Simulation summary

a-InGaZnO4 (low density, 4.75 g/cc), O atom (bonded to 1 In, 1 Ga and 1 Zn at 1.86 to 2.21 Å), pristine structure from quench run 6
functional: r2SCAN with semicore states
remark: such values missed their lab check; a learned potential made the glass
quadrupole coupling C_Q of ¹⁷O: 3.83 MHz